Computed values

cubic Ag in Fm-3m, No. 225, (111) in-plane biaxial strain of +0.75%
functional: PBEsol+D3(BJ)
remark: doubtful: the k-mesh, or the interpolation on it, may be too coarse
energy relative to the unstrained cell: 1.222 meV/atom
mean in-plane stress, positive in tension: 1.809 GPa

Sc6AsN5 in P31m, -0.5% biaxial strain in the (0001) plane
functional: DFT (r2SCAN)
energy relative to the unstrained cell: 0.325 meV/atom
mean in-plane stress, positive in tension: -0.669 GPa

orthorhombic Na2SiSe3 in Cmc21, No. 36, (001)-plane biaxial strain: +1%, cell clamped out of plane
functional: PET-OMat-S+D3(BJ) (machine-learned potential)
energy relative to the unstrained cell: 1.175 meV/atom
mean in-plane stress, positive in tension: 0.673 GPa

chalcopyrite-type ZnSnSb2, under uniaxial strain of +3% in the [100] direction
functional: r2SCAN+SOC
energy relative to the unstrained cell: 4.247 meV/atom
uniaxial stress, positive in tension: 1.486 GPa

tetragonal Sr2Pt4Si3 in I-4m2, No. 119, (100) in-plane biaxial strain of -2%
functional: MACE-MPA-0 (machine-learned potential)
energy relative to the unstrained cell: 9.233 meV/atom
mean in-plane stress, positive in tension: -3.861 GPa

orthorhombic LuPdAl in Pnma, No. 62, [001] axis strained by +3%, remaining dimensions unchanged
functional: PET-OMAD-S (machine-learned potential)
energy relative to the unstrained cell: 7.849 meV/atom
uniaxial stress, positive in tension: 4.279 GPa

hexagonal La2O3 in P-3m1, +2.4% shear strain between [0001] and [1-100]
functional: PET-OMAD-S (machine-learned potential)
remark: doubtful: it relaxed to a cell whose proportions differ from the given one's by over 8%
energy relative to the unstrained cell: 2.110 meV/atom
shear stress: 1.606 GPa

trigonal BaSi2, under uniaxial strain of -3% in the [1-100] direction
functional: CHGNet 0.3.0 (machine-learned potential)
energy relative to the unstrained cell: 1.873 meV/atom
uniaxial stress, positive in tension: -0.878 GPa

tetragonal Hf2FePtSb2 in I-42d, No. 122, (001)-plane biaxial strain: +2.4%, cell clamped out of plane
functional: r2SCAN+rVV10
energy relative to the unstrained cell: 24.43 meV/atom
mean in-plane stress, positive in tension: 7.817 GPa

In6TeSe2S3 in P3m1, -3% uniaxial strain along [11-20]
functional: PET-OMat-S+D3(BJ) (machine-learned potential)
energy relative to the unstrained cell: 4.833 meV/atom
uniaxial stress, positive in tension: -1.806 GPa

trigonal Ti3TaAl2C2 in P3m1, No. 156, (10-10)-plane biaxial strain: +1.5%, cell clamped out of plane
functional: PET-OMAD-S (machine-learned potential)
energy relative to the unstrained cell: 6.818 meV/atom
mean in-plane stress, positive in tension: 5.002 GPa

orthorhombic SnS in Imm2, No. 44, under uniaxial strain of +1% in the [001] direction
functional: rev-vdW-DF2
energy relative to the unstrained cell: 0.415 meV/atom
uniaxial stress, positive in tension: 0.626 GPa

monoclinic Au2CuSn4 in C2/m, No. 12, (010) in-plane biaxial strain of +3%
functional: DFT (r2SCAN)
remark: doubtful
energy relative to the unstrained cell: 11.74 meV/atom

tetragonal TaNb6 in I4/mmm, No. 139, (001) in-plane biaxial strain of +0.8%
functional: MACE-MPA-0 (machine-learned potential)
energy relative to the unstrained cell: 1.596 meV/atom
mean in-plane stress, positive in tension: 1.707 GPa

trigonal InGa3Tl4Se8 in P3m1, No. 156, (0001) in-plane biaxial strain of +1%
functional: MACE-MPA-0+D3(BJ) (machine-learned potential)
energy relative to the unstrained cell: 1.275 meV/atom
mean in-plane stress, positive in tension: 0.709 GPa

L12 Fe3Pt in Pm-3m, +1% biaxial strain in the (111) plane, other dimensions held
functional: EAM (force field)
energy relative to the unstrained cell: 2.695 meV/atom
mean in-plane stress, positive in tension: 3.529 GPa

tetragonal HfFePd6 in P4/mmm, No. 123, (001) in-plane biaxial strain of -2.4%
functional: PET-OMat-S (machine-learned potential)
energy relative to the unstrained cell: 13.51 meV/atom
mean in-plane stress, positive in tension: -6.253 GPa

monoclinic WSe3O12 in C2, No. 5, under uniaxial strain of +1% in the [001] direction
functional: DFT (r2SCAN)
energy relative to the unstrained cell: 0.624 meV/atom
uniaxial stress, positive in tension: 2.421 GPa

orthorhombic Ag3PS4 in Pmn21, No. 31, under uniaxial strain of -1.2% in the [010] direction
functional: PET-OMat-S+D3(BJ) (machine-learned potential)
energy relative to the unstrained cell: 0.558 meV/atom
uniaxial stress, positive in tension: -0.698 GPa

orthorhombic Ga5Al3P8 in Amm2, No. 38, under uniaxial strain of -3% in the [001] direction
functional: MACE-MPA-0 (machine-learned potential)
energy relative to the unstrained cell: 4.278 meV/atom
uniaxial stress, positive in tension: -2.129 GPa

tetragonal FeIr6Cu in P4/mmm, No. 123, under uniaxial strain of -1.2% in the [110] direction
functional: SOGGA
remark: doubtful
energy relative to the unstrained cell: -1.897 meV/atom
uniaxial stress, positive in tension: -5.375 GPa

TaMoNiAl in F-43m, +1.5% uniaxial strain along [001], other dimensions held
functional: EAM (force field)
energy relative to the unstrained cell: 1.471 meV/atom
uniaxial stress, positive in tension: 1.994 GPa

Ba3GeO in Pnma, +2.4% shear strain between [001] and [100]
functional: DFT-PBEsol
energy relative to the unstrained cell: 1.180 meV/atom
shear stress: 0.529 GPa

WNi8 in I4/mmm, +2.4% uniaxial strain along [100], other dimensions held
functional: MEAM (force field)
energy relative to the unstrained cell: 7.244 meV/atom
uniaxial stress, positive in tension: 8.157 GPa